bare silicon (001) surface with a 2×1 reconstruction, band of the Sb-H stretch of SbH2 bonded to Si (the lower in wavenumber of 2 such; one mode per cell) at the reacting site after the step SbH3(g) → SbH2* + H* (at the two atoms of one dimer (bare Si and bare Si)), cell area 2.4 nm² | rev-vdW-DF2 (remark: the product may have lower forms) | harmonic frequency: 1763 cm-1
amorphous SiO2 with 4.1 OH per nm², band of the O-H stretch of OH bonded to Si (2 modes per cell), 1.5 nm² cell | rev-vdW-DF2 (remark: such values missed their lab check in r2SCAN+rVV10; one small patch, and a learned potential made the glass) | intensity-weighted harmonic frequency ΣI_iω_i/ΣI_i: 3716 cm-1